Simulation summary

Task: estimate the r²SCAN result for rhombohedral Dy2Y2Ir3 (#166).
Answer: calculated density 11.48 g cm⁻³, formation energy with respect to competing phases -4 meV/atom and density of states at the Fermi energy 0.42 per eV per atom

Task: estimate the r²SCAN+U result for triclinic PbCu3Mg3Cd2V6O24 (#1).
Answer: maximum zone-center phonon frequency without the nonanalytic correction 912 1/cm, IR intensity ratio I_max/ΣI 13 %, IR intensity of the strongest mode 4127 km/mol per formula unit, volume-normalized sum of all IR mode intensities 63.96 km/mol per Å³ and wavenumber of the most intense infrared absorption band 747 1/cm

Q: What does phonons at Γ and the response to a field (r²SCAN+rVV10) give for monoclinic Cu2ZnSiTeSe3 (#8)?
A: The static dielectric constant used in AMSET is 11.2 and the effective POP energy is 28 meV.

Q: What does r²SCAN+U give for monoclinic FePO4·H2O (#15)?
A: The calculated bandgap energy is 2.34 eV.